DFT results

GaIn3N6Sc2 (P3m1, no. 156)
functional: DFT-PBEsol
Voigt–Reuss–Hill shear modulus: 104.9 GPa
E_VRH: 267.1 GPa
elastic stiffness constant C11: 362.9 GPa
elastic stiffness constant C12: 131.7 GPa
elastic stiffness constant C13: 100.3 GPa

AgCa3Sr (Pm-3m, no. 221)
functional: DFT-PBEsol
Voigt–Reuss–Hill shear modulus: 10.85 GPa
E_VRH: 27.93 GPa
elastic stiffness constant C11: 43.30 GPa
elastic stiffness constant C12: 11.11 GPa
elastic stiffness constant C44: 8.29 GPa
Drude plasma energy ħω_p averaged over directions: 2.986 eV

BaCaMo4O8 (Amm2, no. 38)
functional: PET-OMat-S (machine-learned potential)
remark: doubtful: it relaxed to a cell whose proportions differ from the given one's by over 8%
Voigt–Reuss–Hill shear modulus: 62.32 GPa
E_VRH: 161.7 GPa
frequency of the highest optical mode at Γ in the computed cell: 590.8 1/cm
CaMo2O4–BaMo2O4 mixing energy (Cmcm endmembers as reference): 6.723 meV/atom
Voigt-Reuss-Hill Poisson ratio ν_VRH: 0.297
longitudinal sound speed in the polycrystalline material: 5.976 km s⁻¹

ReTa2W2 (I4mm, no. 107)
functional: PET-OMAD-S (machine-learned potential)
Voigt–Reuss–Hill shear modulus: 99.85 GPa
E_VRH: 265.3 GPa
elastic stiffness constant C11: 386.9 GPa
elastic stiffness constant C12: 200.7 GPa
elastic stiffness constant C13: 189.9 GPa
elastic stiffness constant C33: 382.6 GPa

K4SeTe (R-3m, no. 166)
functional: DFT-PBEsol
Voigt–Reuss–Hill shear modulus: 7.60 GPa
E_VRH: 19.63 GPa
elastic stiffness constant C11: 25.14 GPa
elastic stiffness constant C12: 10.72 GPa
elastic stiffness constant C13: 10.91 GPa
elastic stiffness constant C33: 25.69 GPa

Nb2Ta (Fd-3m, no. 227)
functional: PET-OMAD-S (machine-learned potential)
Voigt–Reuss–Hill shear modulus: 35.64 GPa
E_VRH: 99.91 GPa
elastic stiffness constant C11: 217.4 GPa
elastic stiffness constant C12: 145.1 GPa
elastic stiffness constant C44: 35.33 GPa
frequency of the highest optical mode at Γ in the computed cell: 326.7 1/cm

In2La5LuN2 (I4/mmm, no. 139)
functional: SevenNet-0 (machine-learned potential)
Voigt–Reuss–Hill shear modulus: 24.22 GPa
E_VRH: 65.40 GPa
elastic stiffness constant C11: 94.09 GPa
elastic stiffness constant C12: 58.92 GPa
elastic stiffness constant C13: 54.60 GPa
elastic stiffness constant C33: 137.9 GPa

CsIrS2 (P-3m1)
functional: DFT (LDA)
Voigt–Reuss–Hill shear modulus: 46.05 GPa
E_VRH: 118.0 GPa
elastic stiffness constant C11: 169.8 GPa
elastic stiffness constant C12: 63.86 GPa
elastic stiffness constant C13: 49.14 GPa

Cs2RbAuC4N4 (Cc)
functional: DFT-PBEsol
Voigt–Reuss–Hill shear modulus: 4.49 GPa
E_VRH: 12.16 GPa
frequency of the highest optical mode at Γ in the computed cell: 2093 1/cm
Cs3AuC4N4–Rb3AuC4N4 mixing energy (R3c endmembers as reference): 1.027 meV/atom
Voigt-Reuss-Hill Poisson ratio ν_VRH: 0.356
longitudinal sound speed in the polycrystalline material: 2.305 km s⁻¹

CrI6Na2Sn (R3, no. 146)
functional: MACE-MPA-0 (machine-learned potential)
Voigt–Reuss–Hill shear modulus: 7.84 GPa
E_VRH: 20.54 GPa
elastic stiffness constant C11: 27.66 GPa
elastic stiffness constant C12: 12.18 GPa
elastic stiffness constant C13: 13.54 GPa
elastic stiffness constant C33: 28.58 GPa

GePTe2Y4 (P2/m, no. 10)
functional: PET-OMat-S (machine-learned potential)
Voigt–Reuss–Hill shear modulus: 40.41 GPa
E_VRH: 100.5 GPa
frequency of the highest optical mode at Γ in the computed cell: 266.4 1/cm
Voigt-Reuss-Hill Poisson ratio ν_VRH: 0.243
longitudinal sound speed in the polycrystalline material: 4.639 km s⁻¹
polycrystalline shear wave velocity: 2.702 km s⁻¹

AuIn2Rh (P4/mmm, no. 123)
functional: SevenNet-0 (machine-learned potential)
Voigt–Reuss–Hill shear modulus: 10.95 GPa
E_VRH: 31.82 GPa
elastic stiffness constant C11: 135.7 GPa
elastic stiffness constant C12: 99.10 GPa
elastic stiffness constant C13: 108.3 GPa
elastic stiffness constant C33: 121.9 GPa

Au3Hf2Pd (P4mm, no. 99)
functional: PET-OMAD-S (machine-learned potential)
Voigt–Reuss–Hill shear modulus: 53.72 GPa
E_VRH: 145.4 GPa
elastic stiffness constant C11: 193.0 GPa
elastic stiffness constant C12: 168.8 GPa
elastic stiffness constant C13: 116.9 GPa
elastic stiffness constant C33: 304.1 GPa

Al2InP3 (I-4m2, no. 119)
functional: DFT-r2SCAN
Voigt–Reuss–Hill shear modulus: 45.17 GPa
E_VRH: 114.8 GPa
elastic stiffness constant C11: 153.8 GPa
elastic stiffness constant C12: 34.32 GPa
elastic stiffness constant C13: 62.90 GPa

AlKS2 (C2/c, no. 15)
functional: PET-OMAD-S (machine-learned potential)
Voigt–Reuss–Hill shear modulus: 10.11 GPa
E_VRH: 25.43 GPa
Voigt-Reuss-Hill Poisson ratio ν_VRH: 0.258
longitudinal sound speed in the polycrystalline material: 3.866 km s⁻¹
polycrystalline shear wave velocity: 2.209 km s⁻¹
θ_D from elastic constants: 246.4 K

YNi2Si2 (I4/mmm)
functional: PET-OMAD-S (machine-learned potential)
Voigt–Reuss–Hill shear modulus: 67.80 GPa
E_VRH: 174.8 GPa
elastic stiffness constant C11: 228.9 GPa
elastic stiffness constant C12: 69.54 GPa
elastic stiffness constant C13: 107.4 GPa
elastic stiffness constant C33: 217.6 GPa

CoRh (Amm2, no. 38)
functional: DFT-r2SCAN
remark: doubtful
Voigt–Reuss–Hill shear modulus: 85.21 GPa
E_VRH: 227.7 GPa
Voigt-Reuss-Hill Poisson ratio ν_VRH: 0.336
longitudinal sound speed in the polycrystalline material: 5.687 km s⁻¹
polycrystalline shear wave velocity: 2.825 km s⁻¹
θ_D from elastic constants: 405.8 K

P3SbSn2Zn2 (C2, no. 5)
functional: PET-OMAD-S (machine-learned potential)
Voigt–Reuss–Hill shear modulus: 31.18 GPa
E_VRH: 80.18 GPa
frequency of the highest optical mode at Γ in the computed cell: 329.5 1/cm
ZnSnP2–ZnSnSb2 mixing energy (I-42d endmembers as reference): 26.39 meV/atom
Voigt-Reuss-Hill Poisson ratio ν_VRH: 0.286
longitudinal sound speed in the polycrystalline material: 4.552 km s⁻¹

Hg3STe3Zn (R3m, no. 160)
functional: Stillinger-Weber (force field)
Voigt–Reuss–Hill shear modulus: 16.51 GPa
E_VRH: 44.58 GPa
elastic stiffness constant C11: 74.06 GPa
elastic stiffness constant C12: 38.39 GPa
elastic stiffness constant C13: 36.55 GPa
elastic stiffness constant C33: 75.45 GPa

AsIn6P2Sb3 (P3m1, no. 156)
functional: PET-OMat-S (machine-learned potential)
Voigt–Reuss–Hill shear modulus: 19.99 GPa
E_VRH: 51.74 GPa
elastic stiffness constant C11: 69.55 GPa
elastic stiffness constant C12: 31.64 GPa
elastic stiffness constant C13: 22.21 GPa
elastic stiffness constant C33: 85.89 GPa

YCrF6 (Fm-3m)
functional: PET-OMat-S (machine-learned potential)
Voigt–Reuss–Hill shear modulus: 37.91 GPa
E_VRH: 99.06 GPa
elastic stiffness constant C11: 226.1 GPa
elastic stiffness constant C12: 15.01 GPa
elastic stiffness constant C44: 15.88 GPa
Voigt-Reuss-Hill Poisson ratio ν_VRH: 0.307

MgSnF6 (magnesium hexafluorostannate) (P312, no. 149)
functional: DFT-PBEsol
Voigt–Reuss–Hill shear modulus: 32.58 GPa
E_VRH: 79.22 GPa
elastic stiffness constant C11: 70.87 GPa
elastic stiffness constant C12: 24.25 GPa
elastic stiffness constant C13: 33.18 GPa

Co8Pd (I4/mmm, no. 139)
functional: EAM (force field)
Voigt–Reuss–Hill shear modulus: 56.68 GPa
E_VRH: 153.4 GPa
elastic stiffness constant C11: 274.1 GPa
elastic stiffness constant C12: 92.93 GPa
elastic stiffness constant C13: 155.3 GPa
elastic stiffness constant C33: 208.3 GPa

KNaO6Ta2 (Fm-3m, no. 225)
functional: MACE-MPA-0 (machine-learned potential)
Voigt–Reuss–Hill shear modulus: 108.5 GPa
E_VRH: 271.4 GPa
elastic stiffness constant C11: 389.9 GPa
elastic stiffness constant C12: 76.68 GPa
elastic stiffness constant C44: 84.60 GPa
Voigt-Reuss-Hill Poisson ratio ν_VRH: 0.250